Computed values

Q: What does ωB97M-V//ωB97X-D3(BJ) give for the removal of one neutral chlorine atom from a free, rearranged ICl<sub>3</sub>⁺ ion to leave ICl<sub>2</sub>⁺ (remark: not checked against measurements)?
A: The energy change on dissociation at 0 K is 1.05 eV.

Q: What does ωB97M-V//ωB97X-D3(BJ) give for the gas-phase dissociation tBuCHO⁺ → (CH3)2CCHO + CH3⁺ (parent molecule: 2,2-dimethylpropanal) (remark: not checked against measurements)?
A: The energy change on dissociation at 0 K is 3.52 eV.

Task: estimate the ωB97M-V//ωB97X-D3(BJ) result for the gas-phase fragmentation of WH<sub>2</sub>F<sub>3</sub>⁺ to F⁺ and neutral WH<sub>2</sub>F<sub>2</sub> (remark: not checked against measurements; a ground state's spin is unsure).
Answer: energy change on dissociation at 0 K 13.46 eV

Q: What does ωB97M-V//ωB97X-D3(BJ) give for the gas-phase dissociation ZnH(SiH3)⁺ → Zn(SiH3) + H⁺ (remark: not checked against measurements)?
A: The energy change on dissociation at 0 K is 7.63 eV.

Task: estimate the ωB97M-V//ωB97X-D3(BJ) result for the gas-phase dissociation InMe2(CH2tBu)⁻ → InMe(CH2tBu)⁻ + CH3 (remark: not checked against measurements).
Answer: energy change on dissociation at 0 K 1.70 eV

Task: estimate the ωB97M-V//ωB97X-D3(BJ) result for the reaction RuH(CO)<sub>2</sub>⁺(g) → RuH(CO)⁺(g) + CO(g) (remark: not checked against measurements).
Answer: energy change on dissociation at 0 K 2.08 eV

Task: estimate the ωB97M-V//ωB97X-D3(BJ) result for the gas-phase dissociation SnH2(C2H4)⁺ → SnH2 + C2H4⁺ (remark: not checked against measurements).
Answer: energy change on dissociation at 0 K 3.07 eV

Q: What does ωB97M-V//ωB97X-D3(BJ) give for GeFBr⁺ → GeBr⁺ + F (gas phase) (remark: not checked against measurements)?
A: The energy change on dissociation at 0 K is 2.27 eV.

Q: What does ωB97M-V//ωB97X-D3(BJ) give for the reaction ZrF(NH<sub>2</sub>)⁺(g) → ZrF⁺(g) + NH<sub>2</sub>(g) (remark: not checked against measurements)?
A: The energy change on dissociation at 0 K is 4.55 eV.

Q: What does ωB97M-V//ωB97X-D3(BJ) give for the gas-phase dissociation WCpH⁻ → WH + Cp⁻ (remark: not checked against measurements)?
A: The energy change on dissociation at 0 K is 3.12 eV.

Q: What does ωB97M-V//ωB97X-D3(BJ) give for the gas-phase dissociation FeCpMe(CO)⁻ → FeCp(CO) + CH3⁻ (remark: not checked against measurements)?
A: The energy change on dissociation at 0 K is 2.78 eV.

Q: What does ωB97M-V//ωB97X-D3(BJ) give for the gas-phase dissociation CF3CF=CH2⁻ → CF3CFCH⁻ + H (parent molecule: 2,3,3,3-tetrafluoropropene) (remark: not checked against measurements; the ion is at best metastable)?
A: The energy change on dissociation at 0 K is 2.20 eV.

Task: estimate the ωB97M-V//ωB97X-D3(BJ) result for the reaction Si(NCO)⁺(g) → Si⁺(g) + NCO(g) (remark: not checked against measurements).
Answer: energy change on dissociation at 0 K 5.88 eV

Task: estimate the ωB97M-V//ωB97X-D3(BJ) result for the gas-phase dissociation GaCl(NMe3)⁺ → GaCl⁺ + NMe3 (remark: not checked against measurements).
Answer: energy change on dissociation at 0 K 2.76 eV

Task: estimate the ωB97M-V//ωB97X-D3(BJ) result for the gas-phase reaction SnCl<sub>3</sub>(OH)⁻ → SnCl<sub>3</sub> + OH⁻ (remark: not checked against measurements).
Answer: energy change on dissociation at 0 K 4.14 eV

Q: What does ωB97M-V//ωB97X-D3(BJ) give for the gas-phase dissociation Mg(OMe)⁺ → Mg + OCH3⁺ (rearranged) (remark: not checked against measurements)?
A: The energy change on dissociation at 0 K is 2.13 eV.

Q: What does ωB97M-V//ωB97X-D3(BJ) give for the gas-phase dissociation SMe⁺ → H2CS + H⁺ (parent molecule: methanethiyl radical) (remark: not checked against measurements)?
A: The energy change on dissociation at 0 K is 6.49 eV.

Task: estimate the ωB97M-V//ωB97X-D3(BJ) result for NH<sub>2</sub>⁺ formation by elimination of neutral WCl<sub>3</sub> from gas-phase WCl<sub>3</sub>(NH<sub>2</sub>)⁺ (remark: not checked against measurements).
Answer: energy change on dissociation at 0 K 7.23 eV

Q: What does ωB97M-V//ωB97X-D3(BJ) give for the gas-phase reaction VCl<sub>3</sub>(SH)⁻ → VCl<sub>3</sub> + SH⁻ (remark: not checked against measurements; unsure, as CCSD(T) disagrees)?
A: The energy change on dissociation at 0 K is 3.69 eV.

Task: estimate the ωB97M-V//ωB97X-D3(BJ) result for the gas-phase dissociation YBr⁺ → Y + Br⁺ (remark: not checked against measurements; includes a large, rough spin-orbit shift; an atom's spin-orbit lowering may be too small).
Answer: energy change on dissociation at 0 K 9.59 eV

Q: What does ωB97M-V//ωB97X-D3(BJ) give for formation of SnCl(CO)⁻ and Cl from the weakly bound fragment complex SnCl<sub>2</sub>(CO)⁻ in the gas phase (remark: not checked against measurements)?
A: The energy change on dissociation at 0 K is 4.12 eV.

Task: estimate the ωB97M-V//ωB97X-D3(BJ) result for the gas-phase dissociation SiH3Br⁺ → SiH3 + Br⁺ (remark: not checked against measurements).
Answer: energy change on dissociation at 0 K 5.15 eV

Task: estimate the ωB97M-V//ωB97X-D3(BJ) result for LuBr<sub>2</sub>⁺ → LuBr⁺ + Br (gas phase) (remark: not checked against measurements).
Answer: energy change on dissociation at 0 K 3.94 eV

Task: estimate the ωB97M-V//ωB97X-D3(BJ) result for the gas-phase dissociation SiCl2(NHMe2)⁺ → SiCl(NHMe2)⁺ + Cl (remark: not checked against measurements).
Answer: energy change on dissociation at 0 K 2.76 eV